First-principles data

the gas-phase reaction ZnMe(O2CH) → ZnMe + O2CH was studied in PBE0-D3(BJ), where its Zn-O distance to the leaving ligand in the reactant equals 2.051 Å, its total Wiberg-Mayer bond order to the leaving ligand equals 0.34, its Bader charge on the leaving ligand in the reactant equals -0.71 e and its electronic dissociation energy to unrelaxed fragments equals 461 kJ/mol.